At the r²SCAN level, CdTi9S16 (#164) shows a formation energy per atom of -1.51 eV per atom.
According to r²SCAN+U, Fe2VO4(AsO4) (#38) has a G-modulus of 57 GPa and a Young's modulus E of 142 GPa.
According to r²SCAN+D4, Li4C24O15N4H24Te (#1) has a total magnetic moment per atom of 0.00 μB per atom.
At the r²SCAN level, CoCr2O6 (#136) shows a total magnetic moment per atom of 0.33 μB per atom.
At the r²SCAN+rVV10 level, the CsDyZnSe3 (010) surface (#63) (another cut of the same face) shows a γ_surf of 0.47 J/m².
At the r²SCAN level, Ce4FeCo3Si4 (#111) shows a formation energy per atom of -0.60 eV per atom.
According to HSE06, Be2Si3CN4 (#36) has an average volume per atom of 8.7 Å3/atom.
According to r²SCAN+rVV10, LaAcN2 (#8) (nonmagnetic calculation) has a theoretical lowest direct bandgap of 0.58 eV.
At the r²SCAN level, the PtTl2 (21-30) surface (#194) (remark: perhaps lowered by a distortion) shows a γ_surf of 0.24 J/m².
At the r²SCAN level, MgSiO3 (Pmma) shows a formation energy per atom of -2.96 eV per atom. When MgSiO3 (enstatite (α1), Pbca) is measured, the formation enthalpy is -1550 kJ/mol (298 K).
According to HSE06, Cu3Sc2AlO6 (#167) has a theoretical band gap of 3.57 eV.
At the r²SCAN level, CuMoS3 (#26) shows a total magnetic moment per atom of 0.00 μB per atom.
According to r²SCAN, Ti9Si5Te2 (#14) has a G-modulus of 80 GPa and a Young's modulus E of 198 GPa.
At the HSE06 level, AgAu3Sc4O8 (R-3m) shows a theoretical SOC-corrected band gap of 2.77 eV, a D_calc of 7.56 g/cm³ and an E_hull (compound itself excluded from the hull) of 4 meV per atom.
According to PBE0, Ba8Sr7Y9Al8O39N (Pm) has a formation energy per atom of -3.12 eV per atom.
According to r²SCAN+rVV10, LaYCdSe4 (#74) has a formation energy per atom of -1.76 eV per atom.
At the r²SCAN level, Mg2HfIr2 (#139) shows a D_calc of 12.04 g/cm³, a cohesion energy of 5.54 eV per atom and a density of states at the Fermi level of 0.18 per eV per atom.
At the r²SCAN level, Zr5Sn3N (#193) shows an average volume per atom of 19.9 Å3/atom.
At the GGA-PBEsol level, Zr3Os3BP2 (P-62m) shows a D_calc of 11.70 g/cm³ and a density of states at the Fermi level of 0.33 per eV per atom.
At the r²SCAN level, the ScRhTe (11-20) surface (#186) shows a γ_surf of 1.07 J/m².
At the r²SCAN+rVV10 level, RbY2ZrO2N2 (#166) shows a formation energy per atom of -2.50 eV per atom.
At the HSE06 level, Ga2HfSe4 (P3m1) shows a theoretical lowest direct bandgap of 2.14 eV, a theoretical SOC-corrected band gap of 1.19 eV, a D_calc of 5.32 g/cm³ and an E_hull (compound itself excluded from the hull) of 1 meV per atom.
According to r²SCAN, He in an interstitial position in Cd2InSbO6 (#146) (remark: in a cell of 20 atoms) has a binding energy (BE) of one additional He atom of -0.84 eV and a volume change on inserting one He atom of 4.0 Å³.
At the r²SCAN level, interstitial H in Ni3GaSi5 (C2/c) shows a binding energy (BE) of one additional H atom of -1.52 eV, a volume change on inserting one H atom of 3.6 Å³ and a change in total magnetic moment of the cell on adding one H atom of 0.00 μ_B.
At the r²SCAN+rVV10 level, the PaCo (101) surface (#63) (nonmagnetic calculation) shows a γ_surf of 1.69 J/m².
According to r²SCAN+rVV10, CuHgSI (Pna21) has a theoretical band gap of 0.94 eV.
At the GGA-PBEsol level, Li2Ta2Mo3Si2N10 (R3m) shows a total magnetic moment per atom of 0.00 μB per atom.
According to HSE06, Tm2V2O7 (#227) has a D_calc of 7.60 g/cm³ and an E_hull (compound itself excluded from the hull) of 40 meV per atom.
According to r²SCAN+U, Mn2InTaO6 (#146) has a bulk elastic modulus of 176 GPa.
At the r²SCAN+rVV10 level, the (001) surface of Li12Ag12Cu10Te3I32 (P2) shows a γ_surf of 0.07 J/m².
At the HSE06 level, RbSm2CuS4 (Cmcm) (remark: 4f levels left out) shows a theoretical lowest direct bandgap of 1.97 eV and a theoretical SOC-corrected band gap of 1.85 eV.
At the r²SCAN level, Cu24AsSe9S2 (P1) shows a formation energy per atom of -0.12 eV per atom.